PET-OMat-S (machine-learned potential) predicts that BaCu2In in R-3m has a bulk modulus of 44 GPa.
EAM (force field) gives TiCuAg intermetallic in No. 194 a bulk modulus of 111 GPa.
PET-OMat-S (machine-learned potential) predicts that Co₃Ag₂Al intermetallic in No. 12 has a bulk modulus of 130 GPa.
DFT (PBEsol) predicts that ZnHgSe₂ (zinc mercury selenide) in No. 8 has a bulk modulus of 56 GPa.
DFT (PBEsol) gives aluminum niobate in No. 216 a bulk modulus of 95 GPa.
DFT (PBEsol) gives Ba4 Po1 Te3 in No. 221 a bulk modulus of 31 GPa.
HSE06 hybrid DFT gives Sc₂NiIn intermetallic in No. 123 a bulk modulus of 87 GPa.
PET-MAD-S 1.6 (machine-learned potential) predicts that Ir₅GaAl₄ intermetallic in No. 123 has a bulk modulus of 204 GPa.
SevenNet-l3i5 (machine-learned potential) gives Cd4 S1 Te3 in No. 31 a bulk modulus of 37 GPa.
PET-OMAD-S (machine-learned potential) predicts that Ba2 C1 I2 N2 in No. 12 has a bulk modulus of 29 GPa.
PET-OMat-S (machine-learned potential) predicts that Y₂MnNi₃Ge₄ (yttrium manganese nickel germanide) in No. 21 has a bulk modulus of 105 GPa.
DFT (PBEsol) predicts that Nb₄Rh₄BiSb₃ (niobium rhodium bismuth antimonide) in No. 215 has a bulk modulus of 161 GPa.
DFT (PBEsol) gives MgNbRuIr in F-43m a bulk modulus of 222 GPa.
SevenNet-0 (machine-learned potential) gives Rh₅Zn intermetallic in No. 123 a bulk modulus of 194 GPa.
HSE06 hybrid DFT gives Mn₆N (manganese nitride) in No. 162 a bulk modulus of 347 GPa.
DFT (PBEsol) gives Al1 Be1 Ga1 Se1 Te3 in No. 1 a bulk modulus of 40 GPa.
DFT (PBEsol) predicts that Pd₃Al intermetallic in No. 127 has a bulk modulus of 185 GPa.
r2SCAN meta-GGA gives Ag3 In3 Ti2 Zn3 Zr1 in No. 35 a bulk modulus of 101 GPa.
MACE-MPA-0 (machine-learned potential) predicts that SrPb₂SnO (strontium lead tin oxide) in No. 123 has a bulk modulus of 54 GPa.
DFT (PBEsol) gives Cu3 S2 Ta1 Te2 in No. 35 a bulk modulus of 42 GPa.
HSE06 hybrid DFT predicts that Ti3TaN in Pm-3m has a bulk modulus of 195 GPa.
MACE-MPA-0 (machine-learned potential) gives Ru₂IrSi₃ (ruthenium iridium silicide) in No. 123 a bulk modulus of 303 GPa.
DFT (PBEsol) predicts that Al₂Ni₃In intermetallic in No. 166 has a bulk modulus of 141 GPa.
DFT (PBEsol) predicts that Sr₂OsGa intermetallic in No. 160 has a bulk modulus of 28 GPa.